Simulation summary

crystal	case	method	remark	total energy difference with respect to the polar Pca2_1 polymorph [meV per formula unit]
Hf0.5Zr0.5O2 in the orthorhombic Pbcn structure with 6.25% Ce substitution on the cation sublattice	stress-free, one quasi-random Hf15Zr15Ce2O64 cell	r²SCAN+rVV10	not checked against measurements	86.8